Simulation summary

hydroxylated monoclinic (1̄11) HfO₂ with surface densities of 2.3 × 10¹⁴ cm⁻² terminal OH, 2.3 × 10¹⁴ cm⁻² bridging OH and 2.3 × 10¹⁴ cm⁻² H₂O, F atom (bonded to Mo; accepting an H bond from O) of intact adsorbed MoF6, 0.76 nm⁻² coverage by PBEsol ΔSCF on r²SCAN+rVV10 geometries (remark: its lab check passed, but had no case like this; a bond of the surface opens; less sure, as electrons probably drifted into a level that the hole pulls down) → BE(F 1s) relative to E_vac of the surface prior to adsorption (single-line experimental calibration) 690.10 eV
beta-Si₃N₄ (0001) (clean surface), F atom (bonded to Si of the surface; F-surface Si 1.61 Å) of reacted MoF6 (split into F3Mo (on N) and 3 × F (on Si)), 0.67 nm⁻² coverage by r²SCAN ΔSCF on r²SCAN+rVV10 geometries (remark: its lab check passed, but had no case like this; the surface is metastable, as it has a lower form; other products may be lower) → BE(F 1s) relative to E_vac of the surface prior to adsorption (single-line experimental calibration) 692.06 eV
SiO₂(101) (α-cristobalite, 4.9 F nm⁻²), surface F atom (bonded to Zr of the adsorbate; 0.7 Å above the adsorbate-free surface's top heavy atom) beside reacted ZrCp(NMe2)3 (split into C9H17FN2Zr (with F from the slab, with no bond to the surface) and C2H6N (on Si)), 0.61 nm⁻² coverage by HSE06 ΔSCF on r²SCAN+rVV10 geometries (remark: its lab check passed, but had no case like this; other products may be lower) → BE(F 1s) relative to E_vac of the surface prior to adsorption (single-line experimental calibration) 689.73 eV
bare Cu2O(111), F atom (bonded to C; one of 6 alike) of intact adsorbed hexafluoroacetylacetone (enol), coverage 0.81 per nm² by PBEsol ΔSCF on r²SCAN+rVV10 geometries (remark: its lab check passed, but had no case like this; another termination may be more stable; the surface is metastable, as it has a lower form; includes a rearrangement of the slab; at best metastable, as a reacted form is lower; less sure, as electrons probably drifted into a level that the hole pulls down) → BE(F 1s) relative to E_vac of the surface prior to adsorption (single-line experimental calibration) 692.42 eV
bare Si₀.₅Ge₀.₅(100) in the p(2×2) buckled-dimer reconstruction, F atom (bonded to Si of the surface; F-surface Si 1.61 Å) of reacted XeF2 (split into Xe (with no bond to the surface) and 2 × F (on Si)), 0.82 nm⁻² coverage by PBEsol ΔSCF on r²SCAN+rVV10 geometries (remark: its lab check passed, but had no case like this; one random arrangement of the alloy; other products may be lower) → BE(F 1s) relative to E_vac of the surface prior to adsorption (single-line experimental calibration) 690.30 eV
slab of GaN with SiO₂-covered polar faces, added F atom (bonded to 1 Ga at 1.77 Å; 1.0 Å into the amorphous SiO2 from the interface at the Ga face (0001) of GaN) at an O vacancy with added 2 F (charge 0; 0.9 Å into the amorphous SiO2 from the interface at the Ga face (0001) of GaN) in a stack by HSE06 ΔSCF (remark: atoms' shifts narrowly missed their lab check; one small model of the interface) → F 1s line position on the binding-energy scale (GaN VBM at zero, calibrated to one measured line) 681.54 eV
bare AlN(101̄0) surface, F atom (bonded to B, and to Al of the surface; one of 2 alike) of intact adsorbed BF3, 1.08 nm⁻² coverage by r²SCAN ΔSCF on r²SCAN+rVV10 geometries (remark: its lab check passed, but had no case like this; at best metastable, as a reacted form is lower; a bond of the surface opens) → BE(F 1s) relative to E_vac of the surface prior to adsorption (single-line experimental calibration) 692.01 eV
bare TiN(100), F atom (in F5W; bonded to W, and to Ti of the surface; one of 4 alike) of the adsorbed product of the step WF6 → WF5* + F*, coverage 0.86 per nm² by PBEsol ΔSCF on r²SCAN+rVV10 geometries (remark: its lab check passed, but had no case like this; the program warned about the relaxation's electronic state; the product may have lower forms) → F 1s core-level binding energy relative to EF (calibrated against one experimental peak) 685.13 eV
fluorinated wurtzite ZnO(101̄0) (F coverage 11.9 nm⁻²), F atom (in ClF; bonded to Cl) of reacted ClF3 (split into ClF2 (on O and Zn) and F (on Zn)), 0.75 nm⁻² coverage by r²SCAN ΔSCF on r²SCAN+rVV10 geometries (remark: its lab check passed, but had no case like this; the surface is metastable, as it has a lower form; other products may be lower; less sure, as electrons probably drifted into a level that the hole pulls down) → BE(F 1s) relative to E_vac of the surface prior to adsorption (single-line experimental calibration) 692.77 eV
F–Si(100)(2×1) with one Si–F bond per dimer atom, F atom (in CF2; bonded to C; one of 2 alike) of reacted CF2 (inserted into a surface Si-Si bond), 0.85 nm⁻² coverage by PBEsol ΔSCF on r²SCAN+rVV10 geometries (remark: other products may be lower) → BE(F 1s) relative to E_vac of the surface prior to adsorption (single-line experimental calibration) 692.11 eV
clean m-ZrO₂(1̄11), F atom (bonded to Zr of the surface) of the adsorbed product of the step WF5* → WF4* + F* (earlier: WF6 dissociates at its bond to F), 0.75 nm⁻² coverage by HSE06 ΔSCF on r²SCAN+rVV10 geometries (remark: its lab check passed, but had no case like this; the product may have lower forms) → BE(F 1s) relative to E_vac of the surface prior to adsorption (single-line experimental calibration) 688.66 eV
Co(0001) (clean surface), F atom (in F4W; bonded to W; one of 2 alike) of the adsorbed product of the step WF5* → WF4* + F* (earlier: WF6 dissociates at its bond to F), 1.19 nm⁻² coverage by PBEsol ΔSCF on r²SCAN+rVV10 geometries (remark: its lab check passed, but had no case like this; the product may have lower forms) → F 1s core-level binding energy relative to EF (calibrated against one experimental peak) 684.67 eV
amorphous Al₂O₃ film on amorphous InGaZn₄O₇, added F atom (bonded to 2 In at 2.10 to 2.14 Å with an angle of 106°; 1.0 Å into the amorphous InGaZn4O7 from the interface) at an O vacancy with added F (charge +1; 1.0 Å into the amorphous InGaZn4O7 from the interface) in a stack by HSE06 ΔSCF (remark: atoms' shifts narrowly missed their lab check; one small model of the interface; includes a wider rearrangement of the stack) → F 1s BE vs. amorphous InGaZn₄O₇ VBM (calibrated to one measured line) 682.82 eV